Relaxed structures from a DFT study of the aqueous oxidation of the Si-Si bond of Si(SiH3)(OH)2-SiH3 (a cluster model of silicon) by HOCl; 3 further explicit waters

They can include metastable forms and fragments. Learned potentials proposed many of the starting structures.

The reactants' complex (1 Cl, 15 H, 6 O and 3 Si atoms, singlet), relaxed in B3LYP-D4 in a continuum of water:
25
pbc="F F F"
O 0.882 0.283 0.974
Si -0.318 -0.809 0.607
O -0.936 -0.483 -0.911
Si -2.157 -0.572 2.057
Si 0.741 -2.91 0.638
O 1.1 -0.353 -2.827
Cl 0.919 1.043 -3.792
O -1.777 2.203 -1.033
O -0.013 2.799 0.983
O 2.807 0.297 -1.005
H 0.612 1.247 1.031
H -0.301 -0.518 -1.665
H -3.216 -1.559 1.718
H -1.728 -0.803 3.462
H -2.729 0.796 1.952
H -0.235 -3.983 0.314
H 1.318 -3.185 1.981
H 1.838 -2.946 -0.367
H 1.834 -0.108 -2.156
H -2.706 2.269 -0.764
H -1.589 1.238 -1.063
H 0.646 3.435 0.665
H -0.67 2.712 0.247
H 2.22 0.308 -0.209
H 3.459 -0.401 -0.836

The products' complex (1 Cl, 15 H, 6 O and 3 Si atoms, singlet), relaxed in B3LYP-D4 in a continuum of water:
25
pbc="F F F"
O -1.32 -0.031 1.257
Si -1.102 -1.092 -0.018
O 0.255 -1.981 0.171
Si -2.901 -2.571 -0.226
Si -0.562 0.253 -2.838
O -0.987 -0.067 -1.278
Cl 2.99 -0.58 0.064
O 1.517 2.074 -0.722
O 0.318 2.017 1.525
O 2.196 0.802 2.75
H -1.472 -0.404 2.14
H 1.146 -1.54 0.149
H -3.019 -3.419 0.989
H -2.697 -3.448 -1.408
H -4.164 -1.808 -0.404
H -0.751 1.7 -3.083
H 0.849 -0.129 -3.075
H -1.44 -0.523 -3.747
H 2.161 2.795 -0.801
H 1.065 1.594 2.101
H 2.057 1.253 -0.603
H 0.755 2.127 0.593
H -0.375 1.291 1.426
H 2.566 0.317 1.97
H 2.916 1.369 3.067

An intermediate (1 Cl, 15 H, 6 O and 3 Si atoms, singlet), relaxed in B3LYP-D4 in a continuum of water:
25
pbc="F F F"
O 1.623 1.213 2.466
Si 0.454 0.349 1.466
O 0.066 1.793 0.65
Si -0.916 -0.324 3.273
Si 2.132 -1.102 0.607
O -0.646 -0.586 0.201
Cl -2.348 -0.216 0.135
O 0.312 2.085 -2.019
O -1.823 -1.165 -3.871
O 0.051 -0.425 -2.256
H 2.005 0.699 3.192
H 0.469 2.564 1.077
H -0.059 -0.609 4.462
H -1.735 -1.546 3.036
H -1.852 0.76 3.693
H 3.127 -0.295 -0.159
H 2.861 -1.684 1.772
H 1.73 -2.242 -0.262
H -0.243 -0.584 -1.283
H 0.189 2.057 -1.03
H -0.436 2.599 -2.361
H -1.721 -2.089 -4.153
H -2.696 -1.129 -3.445
H 0.15 0.605 -2.305
H -0.694 -0.725 -2.885
